Calculated properties

At the DFT (r2SCAN) level, cubic chromium germanide (Cr3Ge) in Pm-3n, cubic (remark: doubtful: two programs disagree under PBEsol) shows an Im(ñ) at 589 nm of 4.944.
According to DD-r2SCANH, trigonal Sr2SeI2 in P-3m1, trigonal (cell parameters taken from Sr2TeI2) has an Im(ñ) at 589 nm of 0.000.
According to DFT (PBEsol), tetragonal tungsten carbide (WC) in P4/nmm, tetragonal (remark: doubtful: two programs disagree under PBEsol) has an Im(ñ) at 589 nm of 3.833 and an Im(ñ) at 193 nm of 2.083.
According to DFT (r2SCAN), In4AlP4Sb in Imm2 (at 4 GPa) (remark: doubtful) has an Im(ñ) at 589 nm of 0.248 and a n at 193 nm of 1.284.
According to DFT (PBEsol), tetragonal intermetallic CoTi3Cu4 in P4mm, tetragonal (cell parameters taken from CoNi3Cu4) (remark: doubtful: two programs disagree under PBEsol) has an Im(ñ) at 589 nm of 4.123 and an Im(ñ) at 193 nm of 2.357.
At the DFT (PBEsol) level, orthorhombic Hg3BeS2Se2 in Cmm2, orthorhombic (remark: doubtful: two programs disagree under PBEsol) shows an Im(ñ) at 589 nm of 1.018.
At the hybrid DFT (HSE06) level, monoclinic lithium cadmium nitride (Li4CdN2) in C2/m, monoclinic (-1.2% equibiaxial strain in (0001)) (remark: doubtful) shows an Im(ñ) at 589 nm of 0.000.
At the evGW0@r2SCAN level, SnAsS3 in C2/m (remark: doubtful) shows an Im(ñ) at 589 nm of 0.000 and a n at 193 nm of 1.740.
At the DFT (r2SCAN) level, monoclinic tantalum hafnium vanadium carbide (Ta2HfVC3) in Cm, monoclinic (remark: doubtful: two programs disagree under PBEsol) shows an Im(ñ) at 589 nm of 2.955 and an Im(ñ) at 193 nm of 2.150.
According to DFT (PBEsol), tetragonal Mo2N (uniaxial [110] strain of +2.4%) (remark: doubtful: two programs disagree under PBEsol) has an Im(ñ) at 589 nm of 3.698 and an Im(ñ) at 193 nm of 2.533.
According to v2-sregTM, W5V3 in Cmmm (remark: doubtful) has an Im(ñ) at 589 nm of 3.665.
At the DFT (PBEsol) level, monoclinic Ag4C4N4Te3S in Pm, monoclinic (+3% equibiaxial strain in (001)) (remark: doubtful) shows an Im(ñ) at 589 nm of 0.160.